Formula	Space group	Method	Softest optical mode frequency at q = 0 (negative if unstable) [cm⁻¹]
rhombohedral CHf2Se	R3m	DFT (PBEsol)	138.8